With HSE06 hybrid DFT, we obtain for chalcopyrite AgGaSe2 (space group I-42d) a calculated minimum direct band gap of 1.44 eV. As measured, it has a band gap of 1.83 eV (chalcopyrite, 300 K).
With HSE06 hybrid DFT, we obtain for triclinic Rb4Nb4SbO6(B2O5)3(BO3) (space group P1, No. 1) a calculated minimum direct band gap of 4.53 eV and a calculated band gap including spin-orbit coupling of 4.48 eV.